Simulation summary

Within r2SCAN+rVV10, Y4AsSe3 in I4/mmm is found to have a shear modulus of 47 GPa and a Young's modulus of 118 GPa.
Sn in dilute solid solution in orthorhombic Hf₃BN₂ in Immm was studied in r2SCAN, where its heat of solution of Sn equals 5.01 eV, its heat of solution of Sn at saturation equals 5.73 eV and its change of volume by one atom of Sn equals 3.2 Å³.
InAsTe3 in R3m was studied in r2SCAN, where its volume equals 31.0 Å³/atom.
Within r2SCAN, monoclinic Rb₈Li₈Mg₇NiO₁₆ in Cm is found to have a formation energy of -2.01 eV/atom.
Within r2SCANh, Cr11Si24Te in F222 is found to have a calculated band gap of 0.53 eV.
orthorhombic yttrium nickelate (YNiO₃) in Pnma was studied in r2SCAN, where its formation energy equals -2.52 eV/atom.
Within r2SCANh, triclinic YCu₁₆In₇Al₈Se₁₆S₁₆ in P1 is found to have a density of 4.72 g/cm³ and an energy above competing phases of 52 meV/atom.
The (102) surface of stannite Cu2CdSiTe4 in I-42m (against: water) was studied in band alignment (HSE06, as a correction to r2SCAN+rVV10), where its margin for making hydrogen at pH 7 by HSE06 equals 0.00 eV, its margin for making oxygen at pH 7 by HSE06 equals 0.05 eV and its limiting margin for splitting neutral water by HSE06 equals 0.00 eV.
α-bismuth stannate in Cc was studied in r2SCAN, where its density equals 8.25 g/cm³, its energy above competing phases equals -31 meV/atom and its cohesive energy equals 4.45 eV/atom.
tetragonal MgPt₅Si in P4/mmm was studied in r2SCAN, where its formation energy equals -0.69 eV/atom.
Within r2SCAN+rVV10, La6Ge2AsTe3 in C2/m is found to have a bulk modulus of 61 GPa.
hexagonal Nb₅Si₃B (0001) in P6₃/mcm was studied in r2SCAN, where its surface energy equals 2.43 J/m2.
tetragonal Pm₄HgSe₃ in I4/mmm was studied in r2SCAN, where its elongation of the equilibrium shape equals 1.02, its flatness of the equilibrium shape equals 1, its mean surface energy of the equilibrium shape equals 0.67 J/m², its formation energy of a 5 nm particle equals -1.584 eV per atom and its share of the equilibrium shape on {001} equals 32.8 %.
cubic BaHg in Pm3̄m was studied in r2SCAN, where its bulk modulus equals 27 GPa.
triclinic Al₇W₁₂MoO₄₈ in P1 was studied in r2SCAN, where its formation energy equals -2.54 eV/atom.
Within G0W0 from r2SCAN (with r2SCAN's spin-orbit coupling added), monoclinic ZnBeGe₂N₄ in Pc is found to have a calculated least direct gap by G0W0 with spin-orbit coupling of 4.25 eV and a calculated excess of the least direct gap over the band gap by G0W0 with spin-orbit coupling of 0.00 eV.